compound & case & theory & remark & result \\
\hline
α-cristobalite SiO2(101) slab with single (Q3) silanols at a coverage of 4.9 nm⁻² & surface O atom (bonded to Si, and to Fe of the adsorbate; 0.3 Å below the adsorbate-free surface's top heavy atom) beside the adsorbed product of the step O-Fe(C5H5)* + H2O → O-Fe(OH)* + CpH (earlier: FeCp2 binds at O-H and loses Cp as CpH), coverage 0.61 per nm² & r2SCAN ΔSCF on r2SCAN+rVV10 geometries & its lab check passed, but had no case like this; the product may have lower forms & initial-state part of BE(O 1s) − BE(substrate O 1s) -1.21 eV \\
bare h-La2O3(0001) & O atom (in C5H7O2; bonded to C, and to 3 La of the surface) of reacted acetylacetone (enol) (split into C5H7O2 (on La) and H (on O)), coverage 0.83 per nm² & r2SCAN ΔSCF on r2SCAN+rVV10 geometries & not checked against measurements; other products may be lower & initial-state part of the O 1s shift (relative to O bonded to C in gaseous Hacac) 0.38 eV \\